Simulation summary

Calculations on Lu2H2TeSe [P3m1] with r²SCAN yield a calculated E_g of 2.01 eV.